According to PBEsol, an atomically thin sheet of ordered TaSnSe1.5S2.5 has a near-Fermi-level density of states (DOS, window half-width ≈ 0.4 eV) of 0.315 states/eV per atom and a ΔE_mix vs. isostructural 2D TaSnS4 and 2D TaSnSe4 of -7.057 meV per atom.
According to LDA, a neutral Pt-site vacancy in rhombohedral IrPt (space group R-3m) (cell size N_atoms = 32) has a near-Fermi-level density of states (DOS, window half-width ≈ 0.4 eV) of 1.243 states/eV per atom.
According to r2SCAN+D3(BJ), a neutral Ti antisite on the Hf site in monoclinic Hf2TiSe6 (space group C2/m) (cell size N_atoms = 27) has a near-Fermi-level density of states (DOS, window half-width ≈ 0.4 eV) of 0.155 states/eV per atom.
At the r²SCAN level, a substitutional Sn impurity at the Si site (site 1 of 3) in rhombohedral Ge4Si3C (space group R3m) (sublattice concentration 1/12) shows a near-Fermi-level density of states (DOS, window half-width ≈ 0.4 eV) of 0.092 states/eV per atom.
At the PBEsol level, a neutral Al antisite on the Ru site in cubic RuCoAl2 (space group Fm-3m) (cell size N_atoms = 32) shows a near-Fermi-level density of states (DOS, window half-width ≈ 0.4 eV) of 0.372 states/eV per atom.
At the PBE level, a neutral Te vacancy in a sheet of TiSTe (under +3% of biaxial strain in its plane, 36-atom cell) shows a near-Fermi-level density of states (DOS, window half-width ≈ 0.4 eV) of 0.468 states/eV per atom, a total magnetic moment per cell of 0.000 μB and a maximum local spin moment of 0.000 μB.
At the r2SCAN+rVV10 level, a neutral Se antisite on the Hf site in trigonal HfMoSe3Te (space group P3m1) (cell size N_atoms = 24) shows a near-Fermi-level density of states (DOS, window half-width ≈ 0.4 eV) of 0.210 states/eV per atom.
According to r²SCAN, a neutral Ni vacancy in Zr2Ni (space group I4/mcm) (24-atom cell) has a near-Fermi-level density of states (DOS, window half-width ≈ 0.4 eV) of 0.977 states/eV per atom.
According to PBEsol, trigonal ordered Ge0.5SiSn0.5C (space group P3m1) has a near-Fermi-level density of states (DOS, window half-width ≈ 0.4 eV) of 0.128 states/eV per atom.
At the r²SCAN level, a substitutional Sn impurity at the Al site in D0c Pt3Al (sublattice concentration 1/8) (remark: doubtful: the average over energy may be far from the value at the Fermi level itself, and can even change the other way) shows a near-Fermi-level density of states (DOS, window half-width ≈ 0.4 eV) of 0.497 states/eV per atom.
At the PBE level, a substitutional Cd impurity at the Ga site in rhombohedral GaAlAsBi (space group R3m) (sublattice concentration 1/7) shows a near-Fermi-level density of states (DOS, window half-width ≈ 0.4 eV) of 0.120 states/eV per atom.
According to LDA, a substitutional As impurity at the Sn site in orthorhombic ordered Si0.5Ge0.25Sn0.25 (space group Pmma) (x_As = 25%) (remark: doubtful) has a near-Fermi-level density of states (DOS, window half-width ≈ 0.4 eV) of 0.225 states/eV per atom.
At the PBEsol level, a neutral vacancy in hcp Ru (cell size N_atoms = 36) shows a near-Fermi-level density of states (DOS, window half-width ≈ 0.4 eV) of 0.834 states/eV per atom.
According to PBEsol, Co3Al2Fe (space group P-3m1) has a near-Fermi-level density of states (DOS, window half-width ≈ 0.4 eV) of 0.453 states/eV per atom, a spin polarisation in the vicinity of the Fermi level of 14.06 %, a maximum local spin moment of 2.659 μB and a ΔH_mix relative to CoFe (Pm-3m) and CoAl (Pm-3m) of -4.628 meV per atom.
According to LDA, orthorhombic FeNiTlTe2 (space group F222) has a near-Fermi-level density of states (DOS, window half-width ≈ 0.4 eV) of 0.911 states/eV per atom, a spin polarisation in the vicinity of the Fermi level of -22.35 % and a maximum local spin moment of 2.236 μB.
According to PBE, tetragonal TiRuO4 (space group I4_1md) has a near-Fermi-level density of states (DOS, window half-width ≈ 0.4 eV) of 0.465 states/eV per atom.
At the PBEsol level, a substitutional P impurity at the N site (site 4 of 4) in rhombohedral HfZr4CN4 (space group R3m) (x_P = 25%) shows a near-Fermi-level density of states (DOS, window half-width ≈ 0.4 eV) of 0.323 states/eV per atom.
According to r²SCAN, ZrTiC2 (space group R-3m) has a near-Fermi-level density of states (DOS, window half-width ≈ 0.4 eV) of 0.145 states/eV per atom.
At the LDA level, hexagonal CaCuP (space group P6_3/mmc) (remark: doubtful) shows a near-Fermi-level density of states (DOS, window half-width ≈ 0.4 eV) of 0.109 states/eV per atom.
At the PBE level, a substitutional Zn impurity at the Fe site in tetragonal Fe2Co3 (space group I4/mmm) (x_Zn = 25%) shows a near-Fermi-level density of states (DOS, window half-width ≈ 0.4 eV) of 0.788 states/eV per atom, a spin polarisation in the vicinity of the Fermi level of -57.42 %, a total magnetic moment per cell of 17.82 μB and a maximum local spin moment of 2.726 μB.
At the r²SCAN level, Al (space group Fm-3m) (remark: doubtful) shows a near-Fermi-level density of states (DOS, window half-width ≈ 0.4 eV) of 0.401 states/eV per atom.
According to r²SCAN, orthorhombic ordered Ta1.5Nb1.5Ga2 (space group Amm2) has a near-Fermi-level density of states (DOS, window half-width ≈ 0.4 eV) of 0.358 states/eV per atom.
According to r²SCAN, Nb substituting for Hf (site 2 of 2) in Hf2Zr3TaN6 (space group P3m1) (25% Nb) has a near-Fermi-level density of states (DOS, window half-width ≈ 0.4 eV) of 0.315 states/eV per atom.
At the LDA level, a substitutional Mo impurity at the Co site in hexagonal Cr3Co3Ir2 (space group P-6m2) (sublattice concentration 1/9) (remark: doubtful: the average over energy may be far from the value at the Fermi level itself, and can even change the other way) shows a near-Fermi-level density of states (DOS, window half-width ≈ 0.4 eV) of 1.074 states/eV per atom.
At the PBE level, orthorhombic WSi2 (space group Immm) (-0.5% biaxial strain in the (100) plane) shows a near-Fermi-level density of states (DOS, window half-width ≈ 0.4 eV) of 0.125 states/eV per atom.
At the PBEsol level, a neutral Al antisite on the Ge site in tetragonal LaAlGe (space group I4_1md) (cell size N_atoms = 30) shows a near-Fermi-level density of states (DOS, window half-width ≈ 0.4 eV) of 0.303 states/eV per atom.
At the PBE level, a substitutional In impurity at the Si site (site 2 of 3) in trigonal TaSiC2 (space group P3m1) (sublattice concentration 1/12) shows a near-Fermi-level density of states (DOS, window half-width ≈ 0.4 eV) of 0.223 states/eV per atom.
According to r²SCAN, rhombohedral Si3C (space group R3m) has a near-Fermi-level density of states (DOS, window half-width ≈ 0.4 eV) of 0.155 states/eV per atom.
At the PBE level, rhombohedral Ag3Co3Sn2 (space group R-3m) shows a near-Fermi-level density of states (DOS, window half-width ≈ 0.4 eV) of 0.799 states/eV per atom, a spin polarisation in the vicinity of the Fermi level of -54.35 % and a maximum local spin moment of 1.667 μB.
At the PBE+D3(BJ) level, cubic AlAg3 (space group Pm-3m) shows a near-Fermi-level density of states (DOS, window half-width ≈ 0.4 eV) of 0.315 states/eV per atom.
At the r²SCAN level, a neutral Pt-site vacancy in half-Heusler MnPtSb (cell size N_atoms = 24) shows a near-Fermi-level density of states (DOS, window half-width ≈ 0.4 eV) of 0.336 states/eV per atom, a spin polarisation in the vicinity of the Fermi level of 42.20 %, a total magnetic moment per cell of 33.21 μB and a maximum local spin moment of 4.170 μB.
According to PBEsol, CdB4Sn (space group Pmmm) has a near-Fermi-level density of states (DOS, window half-width ≈ 0.4 eV) of 0.258 states/eV per atom.